When a neutral Zr interstitial in HfZr2Cu [P4/mmm] (32-atom cell) is calculated with LDA, the average DOS within approximately ±0.4 eV of the Fermi level is 1.009 states/eV per atom.